Crystal; Space group; Method; Result
Au6 Cu5 Mg1; Immm, orthorhombic; r2SCAN; "mean atoms-in-molecules (AIM) basin volume for Mg 5.2 Å3; mean atoms-in-molecules (AIM) basin volume for Cu 11.3 Å3; mean atoms-in-molecules (AIM) basin volume for Au 19.5 Å3"
Al8 Fe9 Hf2; R3̄m, rhombohedral; r2SCAN; computed band gap with SOC 0.00 eV
Ca1 Pb1 Pd1; Pnma, orthorhombic; r2SCAN; "modulus of rigidity 20.1 GPa; modulus of elasticity in tension 54.7 GPa; Poisson's coefficient ν 0.36; ρ_calc 8.23 g/cm³; bulk modulus B 62.9 GPa; universal anisotropy index A^U 0.50"
As3 In1 Ni4 Sr2; P4̄m2, tetragonal; r2SCAN; "electric field gradient Vzz at Sr -2.46 ×10²¹ V/m²; asymmetry parameter η of the Sr EFG tensor 0.82; Sr quadrupolar coupling constant CQ (absolute value) 18.1 MHz; highest Sr NQR frequency 2.85 MHz; electric field gradient Vzz at In -14.1 ×10²¹ V/m²; asymmetry parameter η of the In EFG tensor 0.00"
Bi3 In3 Sc10; P6̄2m, hexagonal; r2SCAN; "nearest-neighbour Sc–In distance 2.91 Å; nearest-neighbour Sc–Bi distance 2.93 Å; closest Sc–Sc contact distance 2.98 Å"
Cr1 Ge1 Rb1 Se3; P2₁/m, monoclinic; r2SCAN+rVV10; "valence-band effective DOS at 300 K 4.4e+19 cm^-3; energy separation to the next valence band of the same spin 0.58 eV; energy distance to the opposite-spin VBM 0.14 eV"
Ac1 I1 O6 Zn1; P312, trigonal; r2SCAN; volume 14.3 Å3/atom
Ba2 Ca1 Mo1 O6; C2/m, monoclinic; r2SCAN; "electron m* (∥ b) 0.92 mₑ; conduction-band effective mass at 4° from the c axis 0.94 mₑ; effective electron mass at 4° to the a* axis 1.1 mₑ"
Al1 V5 W4; P4/mmm, tetragonal; r2SCAN; "real part of the dielectric constant at a wavelength of 633 nm -2.5; imaginary part of the dielectric function at 633 nm 24"
Au1 Ca1 Ga1 Mg1; Amm2, orthorhombic; r2SCAN; "width of the hyperbolic region 0.00 eV; average interband ε₂ between 800 and 2500 nm 37"
C2 Cr1 K1 O6; R3̄, rhombohedral; r2SCAN+U; "effective mass of holes in the a–b plane 4.5 mₑ; hole effective mass along c 23 mₑ"
Nb2 Se9; P1̄, triclinic; r2SCAN+rVV10 shifted to the HSE06 gap; "computed absorption threshold measured from the band-gap energy 0.08 eV; energy at which direct absorption first reaches 10 per micrometre 2.27 eV; 589 nm absorption coefficient due to k-conserving transitions 6.7 per μm; ideal solar cell efficiency η (thickness L = 0.5 μm, direct absorption) 29.0 %"
antifluorite Li2Te; Fm-3m; r2SCAN; bulk modulus K 27 GPa
Ba3 Fe2 O5 Te1; P4/mmm, tetragonal; r2SCAN; mean local plus induced spin moment per Fe atom 4.62 μB
CuAu-ordered Ga₀.₅Al₀.₅N; P4̄m2, tetragonal; r2SCAN; "modulus of rigidity 121 GPa; modulus of elasticity in tension 304 GPa; Poisson's coefficient ν 0.25; ρ_calc 4.75 g/cm³; bulk modulus B 204 GPa; universal anisotropy index A^U 1.1"
O6 Te2 Ti1; P2₁/c, monoclinic; r2SCAN; "O 2p PDOS per atom integrated over occupied states 5.0; centroid of the occupied O 2p PDOS (E_VBM = 0) -2.35 eV"